Computed values

Compound	Space group	Case	Functional	Remark	Result
reaction [Al(H2O)6]³⁺ + C4H4O4²⁻ ⇌ [Al(C4H4O4)(H2O)5]⁺ + H2O in aqueous solution	-	ligand, in any protonation state: succinate	ωB97M-V/SMD//B3LYP-D4 with no outer waters	this method missed its lab check; the method's mean absolute error on like measurements is 8.1 log units	log₁₀ K_bind (25 °C) 21.5; standard Gibbs free energy change for the reaction at 25 °C -122.8 kJ mol⁻¹
a-Ga2O3	-	Ga atom (neighbours O at 1.88, 1.90, 1.92 and 2.29 Å; nearest metal Ga at 2.63 Å; 2.8 Å from the defect) with the most spin in its sphere at an O vacancy holding one H (charge 0; as H on metal; the missing O was bonded to 3 Ga; nearest metals Ga at 1.7 Å, Ga at 1.9 Å, Ga at 2.1 Å, Ga at 2.8 Å and Ga at 3.1 Å)	LAK on r2SCAN geometries	a learned potential made the glass; this form is never the stable one in HSE06	N_s↑ − N_s↓ in the atom's PAW sphere 0.125 electrons; p-electron spin moment of the atom within its PAW sphere 0.078 electrons; local d spin magnetization in the PAW sphere 0.011 electrons
amorphous Al2O3 with a surface OH density of 7.2 nm⁻²	-	surface O atom (bonded to 2 Al; 4.9 Å below the adsorbate-free surface's top heavy atom) beside reacted W(NtBu)2(NMe2)2 (turned into C12H31N4W (with H from the slab, on O)), coverage 0.45 per nm²	PBEsol ΔSCF on r2SCAN+rVV10 geometries	its lab check passed, but had no case like this; one small patch, and a learned potential made the glass; the surface is metastable, as it has a lower form; other products may be lower	O 1s core-electron binding energy (CEBE) from the adsorbate-free substrate's vacuum level on a scale anchored to one measured line 534.67 eV; ΔBE(O 1s) vs. the substrate peak -1.37 eV
cuprite Cu2O	-	Zn(Cu) defect, in its lowest form at each charge	r2SCAN	one charge would lose its carrier to a band; not checked against measurements	E(0/-1) - E_VBM 0.99 eV; pressure coefficient of ε(0/-1) − E_V 8 meV/GPa; pressure derivative of the (0/-1) level depth below the conduction-band minimum 11 meV/GPa
single Na atom on unsupported 1H-phase MoTe2 monolayer with one substitutional O at an upper-face Te site	-	-	RPBE on r2SCAN+rVV10 geometries	not checked against measurements; a lower path may be missing	out-of-plane diffusion barrier across the sheet from the top side, from the landing site 4.11 eV; ΔE‡ for upward passage through the sheet, relative to the landing site on the lower face 3.62 eV
the aqueous oxidation of the Si-Sn bond of Si(OH)3-SnH3 (a cluster model of SiGeSn) by H2O2	-	3 further explicit waters, etchant at 1 mol/L, multistep oxidation	ωB97M-V/SMD//B3LYP-D4	this method missed its lab check; the vibrations don't confirm a saddle	ΔG_TS1 relative to the sum of the isolated reactants (Si–O bond making, T = 25 °C) 56.4 kJ mol⁻¹
HfCp(NMe2)3 adsorbed on α-quartz SiO2(0001) with 9.7 geminal silanols per nm²	-	coverage 0.70 per nm², reacted: HfC11H25N3 (with H2 from the surface, on O)	HSE06-D3//r2SCAN+rVV10	the same calculation in r2SCAN+rVV10 missed its lab check; other products may be lower	reactive adsorption energy E_ads vs. gas-phase adsorbate (more negative = stronger binding) -1.96 eV
the gas-phase dissociative electron attachment e⁻ + W(NtBu)2(NMe2) → W(NtBu)(NMe2) + NtBu⁻	-	-	ωB97M-V//ωB97X-D3(BJ)	not checked against measurements; a ground state's spin is unsure	thermodynamic threshold energy at 0 K 5.49 eV
interstitial H in amorphous In-Zn oxide (In:Zn = 2:1)	-	mean over sites	HISS + transition-state theory with r2SCAN prefactors	a learned potential made the glass; not checked against measurements; in r2SCAN it would probably ionise first at some sites; a larger cell would probably lower r2SCAN's barrier at some sites	log10 of the jump rate in Hz at 100 °C, lowest-barrier H hop between metal neighbours, charge state -1 -1.2; log10 of the jump rate in Hz at 250 °C, lowest-barrier H hop between metal neighbours, charge state -1 2.9; log10 of the jump rate in Hz at 400 °C, lowest-barrier H hop between metal neighbours, charge state -1 5.2
the gas-phase dissociation HfCl(NH3)⁻ → HfCl⁻ + NH3	-	-	ωB97M-V//ωB97X-D3(BJ)	not checked against measurements; a ground state's spin is unsure; more diffuse functions might bind the anion more	dissociation energy (T = 0 K) 0.84 eV
Ta2O5 (amorphous)	-	reaction Ta-O + H2 → Ta-H + H-O of one molecule with one Ta-O bond, at one 1.95 Å bond picked as typical, with the attacked Ta bonded to 6 O, and the leaving O to 2 Ta at an angle of 145° to the bond, before the molecule comes	r2SCAN+rVV10	a learned potential made the glass	Bader atomic charge Q of the attacked tantalum centre 3.03 e; QTAIM charge of the leaving O atom -1.16 e
gaseous Ir(EtCp)(CO)2	-	10 Pa in 100 Pa of N2	unimolecular rate theory on r2SCAN-D4//PBE0-D3(BJ)	the same calculation in ωB97M-V missed its lab check on main-group rates; the fastest channel needs a change of spin, so may be far slower; a ground state's spin is unsure	log10 of the upper limit to the total single-step unimolecular decomposition rate in s⁻¹ at 100 °C -22.8; log10 of the upper limit to the total single-step unimolecular decomposition rate in s⁻¹ at 200 °C -14.0; log10 of the upper limit to the total single-step unimolecular decomposition rate in s⁻¹ at 300 °C -8.2; log10 of the upper limit to the total single-step unimolecular decomposition rate in s⁻¹ at 400 °C -4.2; temperature for an upper-limit total one-step unimolecular decomposition rate of 0.01 s⁻¹ 475 °C
monoclinic HfO2	P2_1/c	Mg(Hf) defect, charge -1, spin 1/2, about C1 symmetry, nucleus: O with 2 Hf at 1.98 to 2.00 Å and 1 Mg at 2.13 Å, 2.77 Å from the atom with the most spin	r2SCAN on HSE06 geometries	this charge is never the stable one; in a test radical the isotropic part was over 25% off the all-electron value	isotropic ¹⁷O hyperfine constant A_iso -5.85 MHz; ¹⁷O axial hyperfine parameter b with A∥ = a + 2b -6.81 MHz
uncovered (110) face of molybdenum	-	Cl atom (bonded to 3 Mo of the surface) of the adsorbed product of the step SiH2Cl2 → SiH2Cl* + Cl*, coverage 0.89 per nm²	r2SCAN ΔSCF on r2SCAN+rVV10 geometries	its lab check passed, but had no case like this; the product may have lower forms	Cl 2p3/2 BE (vs. E_F, one-point calibration to experiment) 199.40 eV
single Rh adatom on the Rh_0.75Si_0.25 surface alloy on Rh(111) (alloyed in the top layer only)	-	-	PBEsol	the added element's arrangement is assumed	distance to the closest Rh atom at the transition state for the easiest surface hop 2.37 Å; elevation above the unadsorbed surface's outermost atom at the activated state of the easiest hop 1.87 Å; q_Bader at the saddle point of the easiest hop -0.01 e; magnitude of the Hirshfeld atomic spin population N↑ − N↓ of the adatom at the easiest hop's saddle point 0.00 μB
polar orthorhombic HfO2 with Si substituting for 6.25% of the cations	-	(001) film at 0% biaxial strain, one quasi-random Hf30Si2O64 cell, uniform polarization reversal through the tetragonal structure	LDA	not checked against measurements; the tetragonal structure is distorted	energy barrier for polarization reversal 43.9 meV per formula unit; total energy change on polarization reversal with the dopant configuration frozen 16.4 meV per formula unit; P_sp (half the switching charge along c) 46.1 μC cm⁻²